Calculated properties

At the r2SCANh level, Ga15NiSi8Te8 [C2, No. 5] shows a ρ of 4.86 g/cm³ and a decomposition energy ΔE_d (compound minus competing phases) of 101 meV atom⁻¹.
According to r2SCAN+rVV10, Ag3Cd2In3Se8 [P-4] has a calculated E_g of 0.5 eV.
According to r²SCAN, ThSi2-type YSi2 [I4_1/amd, No. 141] has an E_f of -0.6 eV/atom.
According to r2SCAN+rVV10, In3CuAs2Se2 [P-4m2, No. 115] has a ρ of 5.68 g/cm³, a decomposition energy ΔE_d (compound minus competing phases) of 8 meV atom⁻¹ and a cohesive energy (E_coh) of 3.39 eV/atom.
At the r²SCAN level, Al2IrFe [P4/mmm, No. 123] shows an E_f of -0.6 eV/atom.
At the r²SCAN level, the (11-21) surface of BaPd5 [P6/mmm] shows a work function Φ of 3.9 eV.
According to the study of a defect (r2SCAN+rVV10, against HSE06's band edges), Cr on Sn's site in MgZnSn2As4 [I-4] has a defect formation energy at mid-gap under the most favorable growth conditions of 1.61 eV.
According to GGA-PBEsol, monoclinic NiNaO2 has a ρ of 4.82 g/cm³ and a decomposition energy ΔE_d (compound minus competing phases) of 13 meV atom⁻¹. Experimentally, it has a density of 4.72 g/cm³ (monoclinic low-temperature form).
At the r²SCAN level, Ir3TiMg2 [Cmmm, No. 65] shows an E_f of -0.7 eV/atom.
At the HSE level, Be2PH [Pm] shows an atomic volume of 11 Å³/atom.
At the the study of adsorption in HSE06 (starting from r2SCAN's structures) level, a (100)-oriented In2Ti5Sb surface [I4/mcm, No. 140] shows an E_ads(H) from HSE06 of -0.687 eV.
According to r²SCAN, AlGd3 [Pm-3m, No. 221] has a calculated E_g of 0.0 eV.
At the r²SCAN level, TiZr4Pb5O15 [Cm, No. 8] shows a rigidity modulus of 53 GPa and a modulus of elasticity of 140 GPa.
At the HSE level, Rb2W2O7 [P21/c] shows a calculated E_g of 4.0 eV.
According to the RPA on parting layers (on PBEsol's orbitals, with r2SCAN+rVV10's spacing and relaxation), Tl6SeS2 [P31m, No. 157] has a RPA exfoliation energy of 21.2 meV/Å^2.
At the r²SCAN level, Cu4TeS3 [P3m1, No. 156] shows an E_f of -0.2 eV/atom.
According to HSE, Ga2CdHg4Te8 [I-4m2, No. 119] has a calculated E_g of 1.0 eV.
At the r²SCAN level, a (001)-oriented Be12W surface [I4/mmm, No. 139] shows a work function Φ of 4.7 eV.
According to r²SCAN, KLaSiO4 [Pnma] has a calculated E_g of 5.2 eV.
According to r²SCAN, the (101) surface of Ta4NiAl [P4/nbm] (no spin) has a work function Φ of 4.3 eV.
At the r2SCAN+rVV10 level, α-Cs3Sb2Cl9 [P-3m1] shows a ρ of 3.55 g/cm³ and a cohesive energy (E_coh) of 3.13 eV/atom.
According to r²SCAN, a (11-20)-oriented Chevrel phase Mo6LiS8 surface has a work function Φ of 5.4 eV.
According to r²SCAN, a (10-11)-oriented BiSc2Se surface [P6_3/mmc, No. 194] has a specific surface energy of 0.8 J/m2.
At the r2SCAN+rVV10 level, TaSn7Ag16Te16Se8 [Pm, No. 6] (remark: the magnetic order is undecided) shows a maximum local magnetic moment of 0.21 μB, a μ_0M of 0.00 T, an absolute DOS spin polarization at E_F of 0.00 % and an energy of the lowest non-ferromagnetic order relative to the ferromagnetic state of -3 meV per magnetic atom.